First-principles data

crystal & space group & case & functional & remark & result \\
\hline
As1 Bi1 Co1 O5 & P-1 & - & r2SCAN meta-GGA & - & maximum site-projected spin moment 2.631 Bohr magnetons \\
intermetallic Fe$_{2}$CoPt$_{2}$Ni$_{3}$ & P4mm & - & DFT (PBEsol) & - & lattice constant a 3.688 Å; unit-cell parameter c 7.044 Å \\
intermetallic WIr$_{2}$Al & P4/mmm & (110) slab, 6.0 Å thick film & HSE12s+SOC & doubtful: it includes the strain energy of another functional's geometry & surface energy 3.26 J/m^2 \\
intermetallic CoPt$_{8}$ & I4/mmm & - & MACE-MPA-0 (machine-learned potential) & - & G$_{H}$ 70.91 GPa; E$_{Hill}$ 194.7 GPa; C11 356.9 GPa; C12 183.7 GPa; C13 224.5 GPa; C33 316.9 GPa \\
zirconium ruthenium telluride Zr$_{6}$RuTe$_{2}$ & P-62m & - & DFT (PBEsol) & - & enthalpy of formation -0.64 eV atom⁻¹ \\
silver tin selenide Ag$_{4}$Sn$_{2}$Se$_{5}$ & P-1 & point defect S$_{\mathrm{Se}}$ (next to 6 Sn), on 1 of 15 sublattice sites & DFT-LDA & - & electronic DOS in a window of about ±0.4 eV centered on the Fermi energy 0.463 states/eV per atom \\
potassium rhodium selenide KRhSe$_{2}$ & R3m & - & SevenNet-l3i5 (machine-learned potential) & - & G$_{H}$ 23.38 GPa; E$_{Hill}$ 61.26 GPa; C11 96.27 GPa; C12 41.83 GPa; C13 34.52 GPa; C33 74.81 GPa \\
intermetallic Mg$_{2}$NiAl$_{3}$ & P6$_{3}$/mmc & point defect V$_{\mathrm{Mg}}^{×}$, 36-atom simulation cell & HSE12 & - & electronic DOS in a window of about ±0.4 eV centered on the Fermi energy 0.257 states/eV per atom \\
Ca5Pb3 & P63/mcm & Ga substituting for Pb, 1 in 12 & r2SCAN meta-GGA & - & electronic DOS in a window of about ±0.4 eV centered on the Fermi energy 0.565 states/eV per atom \\
strontium gold zinc germanide Sr$_{2}$AuZn$_{4}$Ge$_{3}$ & C222 & - & r2SCAN meta-GGA & - & lattice constant a 6.073 Å; b-axis length 6.114 Å; unit-cell parameter c 10.86 Å \\
BaScAuTe3 & P21/m & (110) surface, 11.5 Å film & HSE06 hybrid DFT & - & calculated VBM–CBM gap 1.62 eV \\
intermetallic Pt$_{2}$CuIn$_{4}$ & R-3m & - & DFT (PBEsol) & without LO-TO splitting & maximum zone-center phonon frequency (no LO-TO splitting) 220 cm-1 \\